Simulation summary

According to GGA-PBEsol, monoclinic Li2MgZrSeS3 (#6) has a calculated smallest valence-to-conduction band gap at the same k-point of 0.563 eV.
According to HSE, monoclinic HgCd3SeTe3 (#8) has a calculated smallest valence-to-conduction band gap at the same k-point of 0.878 eV.
According to HSE12s, InAlTeSe2 (Cm) has a calculated smallest valence-to-conduction band gap at the same k-point of 1.056 eV and a hole conductivity effective mass (directional harmonic mean) of 0.581 m_e.
According to HSE, cubic Ca6HfS8 (#225) has a calculated smallest valence-to-conduction band gap at the same k-point of 3.312 eV and a hole conductivity effective mass (directional harmonic mean) of 0.652 m_e.
At the MS-B86bl level, rhombohedral SrSnZr2O6 (#146) (under 4 GPa) shows a calculated smallest valence-to-conduction band gap at the same k-point of 3.198 eV.
According to r2SCAN0, hexagonal Bi2Ge3O9 (#176) ((11-20) in-plane biaxial strain of -3.6%) has a calculated smallest valence-to-conduction band gap at the same k-point of 5.493 eV.
At the HSE level, Ba4Ge3O10 (I4/mmm) (on the lattice of Ba4Sn3O10) shows a calculated smallest valence-to-conduction band gap at the same k-point of 1.466 eV.
According to DSH, orthorhombic C10H4F2O2Se (#62) has a calculated smallest valence-to-conduction band gap at the same k-point of 6.202 eV.
According to GW (G0W0 from PBEsol), rhombohedral YIn5AlN7 (#160) ((0001) in-plane biaxial strain of -1%) has a calculated smallest valence-to-conduction band gap at the same k-point of 1.258 eV.
According to AM05, triclinic Cu2Al2SSe3 (#1) has a calculated smallest valence-to-conduction band gap at the same k-point of 1.361 eV.
According to GW (G0W0 from r2SCAN), K2S3 (Cmc21) has a calculated smallest valence-to-conduction band gap at the same k-point of 3.287 eV.
According to r²SCAN, delafossite LaCuO2 (R-3m) (+3% biaxial strain in the (11-20) plane, other dimensions held) has a calculated smallest valence-to-conduction band gap at the same k-point of 2.816 eV.